According to HSE, KLiO in Cmce has a calculated smallest direct band-gap energy Eg,dir of 4.13 eV.
According to r²SCAN, Ni₄Cu₃ in I4/mmm has an average volume per atom of 10.9 Å³/atom.
At the GGA-PBEsol level, Nb₂OsB₂ in P4/mnc shows an incompressibility of 306 GPa.
According to r²SCAN, Pt₁₅Sc₁₆VO₅₆ in R3̄m (remark: the magnetic order is undecided) has a site magnetic moment (max.) of 0.77 Bohr magnetons and a saturation magnetization of 0.01 T.
At the r²SCAN level, the (1 1 1) surface of OsIrAl₂ in Fm3̄m shows a specific surface energy of 3.03 J/m^2.
At the r²SCAN level, Ni₃Ir₂ in I4/mmm shows an average volume per atom of 12.1 Å³/atom.
According to r²SCAN, BaPd₂Zn₃ in Cmcm has a ΔHf of -0.53 eV/atom.
According to HSE06 with spin-orbit coupling, HgInAsSe in R3m has a bandgap calculated using HSE06 with SOC of 0.09 eV and an E_inv (HSE06, negative for inverted bands) of 0.09 eV.
At the G0W0 with the Bethe-Salpeter equation (from r2SCAN) level, Na₃VO₄ in Pmn2₁ shows a calculated optical band gap (G0W0-BSE) of 3.95 eV, a lowest direct exciton energy (G0W0+BSE) of 4.00 eV and a calculated binding energy of the exciton associated with the optical gap of 3.09 eV.
At the HSE level, SiTeS in P21/c shows a calculated band gap of 2.93 eV.
At the r²SCAN level, the (1 1 2) surface of CsC₂N₃ in Pbcm shows a specific surface energy of 0.11 J/m^2.
According to r²SCAN, Ni₇InSi₁₆ in Fm3̄m has a shear modulus of elasticity of 26 GPa and an E-modulus of 73 GPa.
At the r2SCAN+rVV10 level, Ag₈In₇HfTe₈Se₈ in C2 shows an average volume per atom of 30.5 Å³/atom.
According to r²SCAN, Sc₅SbTe₅ in C2/m has an incompressibility of 56 GPa.
At the PBE0 level, Pb₈Ge₇RuF₄₈ in P1̄ shows a density of 5.12 g/cm³ and an energy relative to competing phases of -2 meV per atom.
According to r2SCAN+rVV10, KZr2(AsO4)3 in R-3c has an elongation ratio of the Wulff shape of 1.06, a flatness of the crystal's equilibrium form of 1, a relative area of the most exposed facet family in the Wulff construction of 87 %, an area-weighted mean surface energy from the Wulff construction of 0.80 J/m^2, a formation energy of a 5 nm nanoparticle of -2.196 eV/atom and a sphericity (Wulff construction) of 0.85.
At the r²SCAN level, PtBi₃ in Im3̄ shows an average volume per atom of 30.4 Å³/atom.
According to r²SCAN, the (3 1 1) surface of Ba₂LaPaO₆ in Fm3̄m (remark: perhaps lowered by a distortion) has a specific surface energy of 0.86 J/m^2.
According to r²SCAN, MgAg2Cd in Fm-3m has a ΔHf of -0.15 eV/atom.
At the r2SCAN+rVV10 level, HgZn₃Se₄ in I4̄2m shows a calculated band gap of 1.09 eV.
According to r²SCAN, Li₃LaPd₂ in P6/mmm has an average volume per atom of 18.6 Å³/atom.
According to r2SCAN+U, Sr7Cu16NbO24 in P1 has an average volume per atom of 13.2 Å³/atom.
According to r2SCAN+rVV10, the (0001) surface of La₄N₃ in R3̄m has a specific surface energy of 0.76 J/m^2.
At the r2SCAN+U level, the (1 0 0) surface of Mg₃NiO₄ in I4/mmm (on: cation) shows an adsorption energy E_ads of H₂O on a surface metal or metalloid cation of -0.62 eV, an adsorption energy E_ads of NH₃ on a surface metal or metalloid cation of -0.64 eV and a relative energy of adsorption ΔEad(H₂O) − ΔEad(NH₃) at a surface metal or metalloid ion of 0.02 eV.